Calculations on the complex formed by an yttrium-for-zirconium substitution and an yttrium-for-zirconium substitution (Y_{Zr}–Y_{Zr}) in HfZrO4 (HZO) (Pc) (polar orthorhombic phase, Hf and Zr in alternate (001) planes, charge 0) with DFT (r2SCAN) (remark: such values missed their lab check, which had only other elements) yield an initial-state shift in Hf 4f core-electron binding energy (ΔCEBE) from its perfect-crystal value, for a single atom 3.1 Å from the defect center of -0.34 eV.

With TASK, we obtain for an O vacancy near the a-Al2O3/monolayer-MoS2 interface (2.8 Å into the amorphous Al2O3 from interface 2, at a site bonded to 3 Al) (remark: one site in one model; one charge is only metastable; a nearby site is lower; a lower state of another sort isn't counted; includes a wider rearrangement of the stack; a lower structure may be missing; the same calculation in HSE06 missed its lab check) a (+2/+1) charge transition level above the VBM of monolayer MoS2 of 1.86 eV.

Calculations on the gas-phase abstraction Co(acac)2 + NH2 → Co(CH3C(O)CHC(CH2)O)(acac) + NH3 (acac: acetylacetonate) with PBE0-D3(BJ)//ωB97X-D3(BJ) (remark: the same calculation in ωB97M-V missed its lab check on transition metals' reaction enthalpies) yield an enthalpy change of the reaction at 298 K of -57.4 kJ/mol.

With DFT (r2SCAN), we obtain for an O atom (bonded to 1 Ga and 2 Zn; 2.89 Å from the defect) at an O vacancy holding two H (charge 0; as two H on metals; the missing O was bonded to 3 Ga; nearest metals Ga at 1.7 Å, Ga at 1.9 Å, Ga at 2.0 Å, Ga at 3.2 Å and Zn at 3.2 Å) in amorphous Ga-Zn-O with Ga:Zn = 5:1 (remark: not checked against measurements; a learned potential made the glass; includes a lasting rearrangement of the glass; with the core hole its sign may differ) an initial-state chemical shift of the O 1s binding energy from its mean in the defect-free film of -0.57 eV and an initial-state oxygen 1s core-electron binding energy minus that of the same atom without the defect of -0.14 eV.

With DFT (r2SCAN), we obtain for Hf migration along the fcc Cu Σ11 (113)[1-10] symmetric tilt GB (remark: this method missed its lab check) a diffusion barrier of the Hf_CuV_Cu pair along [1-10] of 1.27 eV and a diffusion barrier of the Hf_CuV_Cu pair along [33-2] of 1.50 eV.

With r2SCAN ΔSCF on r2SCAN+rVV10 geometries, we obtain for a surface O atom (bonded to Hf, and to Sn of the adsorbate; accepting an H bond from O; level with the adsorbate-free surface's top heavy atom) beside the adsorbed product of the step O-H* + Sn(NMe2)4 → O-Sn(NMe2)3* + HNMe2 on OH-terminated m-HfO2(-111) (terminal OH: 2.3 nm⁻², bridging OH: 2.3 nm⁻²) (coverage 0.76 per nm²) (remark: its lab check passed, but had no case like this; the product may have lower forms) an O 1s core-level binding energy (CLBE, from the surface's pre-adsorption vacuum level, aligned to one measured peak) of 534.82 eV, an O 1s core-level shift with respect to the substrate line of -0.38 eV, an initial-state part of BE(O 1s) − BE(substrate O 1s) of -0.41 eV and a final-state (screening) contribution to the O 1s binding energy shift from the substrate line of 0.03 eV.

With r2SCAN-D4//ωB97X-D3(BJ), we obtain for the gas-phase ion-pair formation e⁻ + CoCl2(thf) → CoCl2⁻ + THF⁺ + e⁻ (thf: tetrahydrofuran) (remark: not checked against measurements) a thermochemical reaction threshold ΔE(0 K) of 7.38 eV.

With r2SCAN+rVV10//rev-vdW-DF2, we obtain for single-atom O adsorbate on the mixed Hf+N termination of HfN(100) (remark: the same calculation in rev-vdW-DF2 missed its lab check) a formation energy referenced to gas-phase H2O and H2 of -1.44 eV.

Calculations on a Ga atom (bonded to 4 O; 3.57 Å from the defect) at an O vacancy holding one H (charge +1; as H on metal; the missing O was bonded to 3 Ga; nearest metals Ga at 1.8 Å, Ga at 1.9 Å, Ga at 2.2 Å, Ga at 3.6 Å and Ga at 3.8 Å) in amorphous In-Ga oxide (In:Ga = 1:5) with LAK on r2SCAN geometries (remark: such values missed their lab check; a learned potential made the glass) yield a ⁷¹Ga C_Q of 17.4 MHz.

Calculations on W5Si3 (I4/mcm) (W5Si3-type structure, in shear on (110) along [001], other stresses relaxed) with DFT (r2SCAN) yield a relative volume change at 1.4% shear strain of 0.0 %, a relative volume change at 3.5% shear strain of 0.1 %, a relative volume change at 7% shear strain of 0.3 %, a relative volume change at 10.5% shear strain of 0.6 %, a relative volume change at 14% shear strain of 1.1 % and a relative volume change at 17.5% shear strain of 1.7 %.

With RPBE ΔSCF on r2SCAN+rVV10 geometries, we obtain for a B atom (in BCl2; bonded to 2 Cl, and to 2 Al of the surface) of the adsorbed product of the step BCl3 → BCl2* + Cl* on bare (111)-oriented aluminum surface (coverage 0.91 per nm²) (remark: its lab check passed, but had no case like this; the product may have lower forms) an EB(B 1s) (EF = 0, calibrated to one experimental line) of 189.89 eV.

With DFT (r2SCAN), we obtain for an In atom (bonded to 5 O; to 6 O without the defect; 2.32 Å from the defect) at an O vacancy (charge +2; the missing O was bonded to 2 In and 2 Zn; nearest metals Zn at 2.1 Å, Zn at 2.2 Å, In at 2.3 Å, In at 2.8 Å and In at 3.3 Å) in amorphous In-Zn oxide (In:Zn = 1:1) (remark: such values missed their lab check, which had only other elements; a learned potential made the glass) an indium-115 quadrupolar coupling C_Q of 140 MHz and a ηQ of 0.58.

With r2SCAN+rVV10, we obtain for (In, Y) co-doped layered hexagonal AlN with 16.7% In and 16.7% Y on the cation sites, layers held flat (stress-free, one quasi-random Al32In8Y8N48 cell) (remark: not checked against measurements) an energy relative to the wurtzite-type (B4) structure of 259.2 meV per formula unit.

Calculations on one Sc atom on free-standing monolayer 1T-HfSe2 with two Se vacancies, one in each face and as close as they can be with rev-vdW-DF2 on r2SCAN+rVV10 geometries (remark: the same calculation in r2SCAN+rVV10 missed its lab check; the empty opening is metastable) yield a depth of the deepest binding site below the free-atom energy (positive if bound) of 4.09 eV and a ΔE at the most stable site, relative to an adatom on the defect-free sheet of 0.06 eV.

Calculations on Si3N4 (silicon nitride) (P31c) (α-Si3N4-type structure, in tension along [10-10], other stresses relaxed) with DFT (PBEsol) (remark: not checked against measurements) yield a nominal tensile strain at the stress maximum of 18.3 %.

Calculations on Mn solute at the CSL-matched Rh(111)‖Ti(0001) interface (most stable site, one solute atom per 1.00 nm², matched at 16:13 surface cells, rotated by 13.9°, Ti strained by 1.6% and 1.6%) with DFT (r2SCAN) (remark: an idealized interface, with no sites tried inside the Ti) yield a closest Mn-Rh separation at the solute atom of 2.66 Å, a Bader partial charge of the Mn impurity atom of 0.89 e, a m_Hirshfeld of the Mn solute of 3.77 Bohr magnetons and a Voronoi volume VV of solute Mn of 14.1 Å³.